- amorphous 1:4:1 indium-gallium-zinc oxide, O atom (neighbours Ga at 1.85 Å (which has 4 O), Ga at 1.88 Å (4 O), Ga at 1.89 Å (5 O); 3.83 Å from the defect) at an O vacancy (charge +2; the missing O was bonded to 1 In and 2 Ga; nearest metals Ga at 2.1 Å, In at 2.1 Å, Ga at 2.6 Å, Ga at 3.0 Å and In at 3.5 Å): LAK on r2SCAN geometries (remark: such values missed their lab check; a learned potential made the glass) ¹⁷O quadrupole coupling constant (C_Q) 5.84 MHz, asymmetry parameter η of the electric field gradient tensor 0.10
- capacitor stack at 0 V (film: wurtzite Al0.67Sc0.33N (0001), both electrodes: Ru (0001)), 8 cation planes thick, ordered alloy with zigzag chains of the rarer cation, hcp Ru strained to fit the film, abrupt single-domain model, with 1 N added for each outermost cation at its top interface, at the bottom electrode: PBEsol with a finer k-mesh on r2SCAN+rVV10 geometries (remark: the same calculation in r2SCAN+rVV10 missed its lab check; includes any change in the interface's bonding) Δφ_Bn on switching P from pointing toward the electrode to pointing away from it -0.04 eV
- (10-14) facet of MgCl2, reaction Mg(SCH3)* + Cl* + CH3SH(g) → Mg(SCH3)2* + HCl(g) at a top Mg atom (originally bonded to 5 Cl), cell area 1.56 nm²: RPBE//r2SCAN+rVV10 (remark: not checked against measurements) reaction energy of ligand uptake 0.98 eV
- hydroxylated α-Al2O3(1-102), with 4.1 terminal OH and 4.1 bridging OH per nm², band of the bend of OH bonded to Al and Hf (the lower in wavenumber of 2 such; one mode per cell) at the reacting site after the step O-H* + HfCl4 → O-HfCl3* + HCl, 1.2 nm² cell: rev-vdW-DF2 (remark: such values missed their lab check in r2SCAN+rVV10; the product may have lower forms) ν̃_harm 832 cm-1
- interstitial H near the interface of Al2O3 on Ge(001), 7.0 Å into the Ge from interface 2, the lower (001) face of Ge against Al2O3, bonded to 2 Ge at charge +1, bonded to 1 Ge at charge -1: HISS (remark: one site in one model; shallow levels aren't counted) most stable defect charge state with the Fermi energy at the top of the germanium valence band 1 e, q(E_F = E_C), Ge -1 e
- amorphous InGaZnO4 (cooled at 270 K/ps), O atom (bonded to 1 In and 3 Zn; 3.48 Å from the defect) at two interstitial H from a split H2 (charge 0; as one H on metal and a hydroxyl; the metals nearest to either H are Zn at 1.7 Å, In at 2.1 Å, Zn at 2.5 Å, Zn at 2.5 Å and In at 2.7 Å): r2SCAN (remark: not checked against measurements; a learned potential made the glass; with the core hole its sign may differ) initial-state O 1s binding energy relative to the average for oxygen in the defect-free film 0.05 eV, defect-induced initial-state shift in the O 1s binding energy of the same atom 0.39 eV
- gaseous CoCp(CO)(OH2), name: aqua(carbonyl)(cyclopentadienyl)cobalt: G0W0@ωB97X-D3(BJ)//ωB97X-D3(BJ) (remark: not checked against measurements; a ground state's spin is unsure) ionization energy of occupied level 19, counted from the highest, degenerate levels grouped 15.2 eV, ionization energy of occupied level 20, counted from the highest, degenerate levels grouped 15.3 eV, ionization energy of occupied level 21, counted from the highest, degenerate levels grouped 15.9 eV, ionization energy of occupied level 22, counted from the highest, degenerate levels grouped 17.1 eV, ionization energy of occupied level 23, counted from the highest, degenerate levels grouped 17.5 eV, ionization energy of occupied level 24, counted from the highest, degenerate levels grouped 18.5 eV
- w-aluminium nitride, nearest-neighbor Mg_Al–Ge_Al pair, charge +1, spin 1/2, about Cs symmetry, nucleus: Al with 4 N at 1.87 to 1.91 Å, 1.91 Å from the atom with the most spin: r2SCAN on HSE06 geometries (remark: the isotropic part lacks core polarization) isotropic ²⁷Al HFCC -22.8 MHz, axial part b of the aluminum-27 hyperfine interaction (A∥ = A_iso + 2b) 0.82 MHz